{"formula": "4H-silicon carbide", "case": "complex of vanadium at the Si position and Ga at the Si position, 4H polytype, charge -1, spin 1/2, on the hexagonal site of Si and the quasi-cubic site of Si, about Cs symmetry", "xc": "DD-PBE0 on HSE06 geometries", "net spin on all the C atoms [electrons]": -0.05, "net spin on all the Ga atoms [electrons]": 0.00, "net spin on all the Si atoms [electrons]": 0.07, "net spin on all the V atoms [electrons]": 0.98}